Calculated properties

[r2SCAN, with a whole hole] FeB-type TiSi in Pnma, element: Si, hole: whole: first inflection point of the Si K-edge with a full core hole = 1839.1 eV, full-core-hole first-peak position in Si 1s XAS = 1843.1 eV, cross-section σ at the first silicon K-edge NEXAFS peak with a full 1s hole = 0.189 Mb, Si K-edge XANES main peak position with a full core hole = 1843.1 eV